[PBEsol on HSE06 geometries] h-BN (space group P63/mmc), Si on B's site, at the measured lattice, charge 0, spin 1/2, about C3v symmetry, nucleus: B with 3 N at 1.45 Å, 3.28 Å from the atom with the most spin, mean of 3 alike: isotropic ¹¹B hyperfine coupling constant = -0.97 MHz, dipolar hyperfine coupling T of ¹¹B (A∥ = a_iso + 2T) = 1.02 MHz, boron-11 quadrupole coupling constant (QCC) = 3.46 MHz, net spin within the atom's Voronoi cell = 0.015 electrons